DFT results

monoclinic Sn2Cd2Sb3As (space group C2, No. 5), evaluated at temperature T = 600 K / r2SCAN+rVV10 / median phonon mean free path for heat conduction: 61 nm / median v_g (heat carriers): 1.9 km s⁻¹ / median lifetime of heat-carrying phonons: 33 ps
rhombohedral AlGaO3 (space group R32, No. 155), O 1s core electrons / HSE / core-level binding energy referenced to the VBM: 526.99 eV
triclinic C6H12FeN8O8 (space group P-1, No. 2) / r2SCAN and r2SCAN+rVV10 / frequency of the highest polar LO mode: 3645 cm^-1
orthorhombic K2CuSO4Cl2 (space group Pnma, No. 62) / r²SCAN / specific heat capacity at constant volume c_V (T = 298 K): 0.633 kJ/(kg K)
olivine-type Ca2GeS4, evaluated at temperature T = 600 K / r2SCAN+rVV10 / phonon frequency below which 50% of the heat is carried for a grain size of 100 nm: 54 cm^-1 / phonon frequency below which 90% of the heat is carried for a grain size of 100 nm: 144 cm^-1
defect chalcopyrite Ga2ZnTe4 / r2SCAN+rVV10 / axial strain ε_a (%) at a volume strain of 1%: 0.36 / percent change in lattice parameter c per 1% change in volume: 0.28
orthorhombic AuMg2Sr (space group Cmcm, No. 63) / r²SCAN / Au rms displacement from equilibrium along a, ⟨u_a²⟩^(1/2), at 298 K: 0.104 Å / rms displacement u_rms of Au along [010] at T = 298 K: 0.113 Å / root mean square atomic displacement (Au, ∥ c, 298 K): 0.109 Å
orthorhombic CuGeON (space group Pmc21, No. 26) / r²SCAN / phonon frequency ω of the mode with the highest Raman intensity: 444 cm^-1 / percent of the area under the Raman spectrum due to the strongest band: 24 / Raman scattering efficiency S of the strongest mode: 190 ×10⁻⁹ per cm per sr / total Raman scattering efficiency: 790 ×10⁻⁹ per cm per sr / average high-frequency dielectric constant ε_∞: 5.14